First-principles data

formula & space group & system & method & remark & result \\
\hline
gas-phase dissociative electron attachment e⁻ + Ta(NtBu)(NEtMe)2 → Ta(NtBu)(NEtMe) + NEtMe⁻ & - & - & ωB97M-V//ωB97X-D3(BJ) & not checked against measurements & thermochemical threshold at 0 K 3.36 eV \\
bare W(110) & - & reaction Si(nPr)Cl3 → SiC3H7Cl* + Cl* + Cl* (in which further bonds part too; Si(nPr)Cl3 = trichloro(propyl)silane), 1.13 nm² cell & rev-vdW-DF2//r2SCAN+rVV10 & not checked against measurements; other bonds change too & ΔE$_{rxn}$ (separated reactants → adsorbed products, surface annealed) -3.59 eV \\
gas-phase dissociation Ga(C5Me5)Me2 → GaMe2 + C5Me5 & - & - & ωB97M-V//ωB97X-D3(BJ) & not checked against measurements & D_0 2.68 eV \\
CH$_{3}$NH adsorbate on Ru(0001) & - & - & RPBE//rev-vdW-DF2 & the same calculation in rev-vdW-DF2 missed its lab check & formation energy relative to CH$_{4}$(g), NH$_{3}$(g) and H$_{2}$(g) 1.02 eV \\
bare Cu(111) surface & - & surface Cu atom (bonded to 9 Cu, and to O of the adsorbate; 0.1 Å above the adsorbate-free surface's top heavy atom; one of 6 alike) beside intact adsorbed RuO4, adsorbed at a surface density of 1.14 × 10¹⁴ per cm² & PBEsol ΔSCF on r2SCAN+rVV10 geometries & its lab check passed, but had no case like this & Cu 2p3/2 core-electron binding energy (CEBE) from E$_{F}$ on a scale anchored to one measured line 932.43 eV; Cu 2p3/2 chemical shift referenced to the substrate's own Cu 2p3/2 line -0.38 eV \\
the reactant complex of the gas-phase ligand exchange MoOCl4 + SiH3N(CH3)2 → MoO(N(CH3)2)Cl3 + SiH3Cl & - & singlet & ωB97X-D3(BJ) & - & silicon–chlorine distance for the bond that the reaction forms 3.16 angstrom; Mayer bond order of the Si–Cl bond formed in the reaction 0.07 \\
substitutional defect In_Se in an unsupported InSe sheet one monolayer thick & - & - & r2SCAN+rVV10 & not checked against measurements & formation energy in the 0 charge state from solid In and solid Se 3.18 eV; neutral-state formation energy at the In-rich chemical potential limit 1.98 eV; neutral-state formation energy at the Se-rich chemical potential limit 4.38 eV \\
aqueous cleavage of the Si-Si bond of Si(SiH3)(CH3)(OH)-SiH3 (a cluster model of silicon with carbon) by water & - & model with 3 extra explicit waters, reacting directly in pure water without forming an adduct & ωB97M-V/C-PCM//B3LYP-D4 & this method missed its lab check & relative Gibbs energy of the pre-reactive complex (25 °C, separated reactants as zero) 14.6 kJ/mol; free energy of the first transition state (Si–O bond formation, Si–Si bond breaking and hydrogen transfer) with respect to the isolated reactants at 25 °C 115.8 kJ/mol; G$_{rel}$ of the intermediate after bond scission and attachment of a new group to the center (25 °C, reference: separated reactants) 88.7 kJ/mol; Gibbs free energy change from the separated reactants to the product complex at 25 °C -87.7 kJ/mol \\
B31 NiSi & - & Ge–vacancy defect pair (Ge$_{Si}$–v$_{Si}$), lowest-energy state along the hop path & DFT (PBEsol) & a rival form or path lies close; not checked against measurements & defect relaxation volume -1.8 Å³ \\
Rh & #225 & freestanding 1.75 nm (110) film, 13 monolayers & DFT (r2SCAN) & magnetic here, unlike the bulk, perhaps spuriously; functionals differ widely on its moments & density of states at the Fermi level 1.22 states/(eV atom) \\
monoclinic HfO$_{2}$ & - & Cu substitutional on Hf (Cu$_{Hf}$), charge +1, spin 1, about C1 symmetry, nucleus: O with 2 Hf at 2.06 to 2.09 Å and 1 O at 2.30 Å, 2.71 Å from the atom with the most spin & hybrid DFT (HSE06) & a lower, rearranged state exists; the ground state is unsure & net p-electron spin within the atom's projector augmented-wave sphere 0.612 electrons \\
isolated neutral S–Tl atom pair & - & lowest electronic state found, relative to the separated-atom limit & scalar-relativistic LDA & not checked against measurements; lacks spin-orbit coupling, which matters here & interaction energy at a separation of 1 Å 143.8 eV; interaction energy at a separation of 1.1 Å 91.72 eV; interaction energy at a separation of 1.2 Å 58.97 eV; interaction energy at a separation of 1.3 Å 37.61 eV; interaction energy at a separation of 1.4 Å 23.33 eV; interaction energy at a separation of 1.5 Å 13.70 eV \\